Calculated properties

Compound & System & Method & (1+/0) level relative to the valence band maximum [eV] & (1+/0) level's depth below the conduction band minimum [eV] \\
\hline
MgO & vacancy on the O sublattice (V$_{O}$), net spin 1 μB at charge +1 and 0 μB at charge 0 & hybrid DFT (HSE06) & 3.77 & 2.77 \\